First-principles data

HSE06 ΔSCF on r2SCAN+rVV10 geometries gives a Hf atom (in C6H16HfN2; bonded to 2 N, and to 3 O of the surface) of the adsorbed product of the step O-H* + O-Hf(NEtMe)3* → (O)2Hf(NEtMe)2* + HNEtMe (earlier: Hf(NEtMe)4 binds at O-H and loses NEtMe as HNEtMe) on hydroxylated monoclinic HfO2(001), with 7.6 bridging OH per nm² (coverage 0.95 per nm²) (remark: not checked against measurements; the product may have lower forms; less sure for a transition metal in a compound) a core-level Hf 4f7/2 binding-energy shift (relative to Hf bonded to 4 N in gaseous Hf(NEtMe)4) of 0.73 eV.